With HISS, we obtain for an O vacancy with added H near the interface of amorphous Al2O3 on β-Ga2O3(-201) (6.0 Å on the β-Ga2O3 side of interface 1) (remark: one site in one model; a metastable level in HSE06; the passivant doesn't stay bonded at the defect; the same calculation in HSE06 missed its lab check) an E(+2/+1) − EV(β-Ga2O3) of 1.91 eV.